RuCp2 adsorbed on 4H-SiC(000-1), with one H on each top C atom (molecularly adsorbed at 1.02 per nm²) was studied in r2SCAN+rVV10, where its minimum nonbonded H(ads)···H(surf) distance equals 2.27 Å.
Within r2SCAN+rVV10, EtNH2 adsorbed on Si(111), with one H on each top Si atom (molecularly adsorbed at 0.87 per nm²) is found to have a minimum nonbonded H(ads)···H(surf) distance of 2.29 Å and a largest Δd(C-H) on adsorption of 0.011 Å.